Task: estimate the harmonic transition-state theory on r²SCAN+rVV10//rev-vdW-DF2 result for the reaction TiCpCl3* → Ti(cyclo[CCHCHCHCH])Cl3* + H* on Si/Ti-terminated C54-TiSi2(131) (axes a < b < c) (remark: the same calculation in rev-vdW-DF2 missed its lab check on barriers; an adsorbate's ring lies on the surface, and has nearly left its metal; close to its periodic image, so may depend on the cell's size; the barrier may be too low, as DFT didn't follow the whole path; a much lower path may exist; it probably has a faster way to split).
Answer: log10 of the reverse rate constant in s⁻¹ at 300 °C, per site at unit coverages -2.1

Task: estimate the PBEsol ΔSCF on r²SCAN+rVV10 geometries result for a C atom (bonded to 3 F and C) of intact adsorbed CF3COOH on bare Ge(100), with buckled dimers (p(2×2)) (coverage 0.78 per nm²) (remark: less sure, as electrons probably drifted into a level that the hole pulls down).
Answer: C 1s binding energy (referenced to the vacuum level of the adsorbate-free surface, calibrated to one measured line) 296.01 eV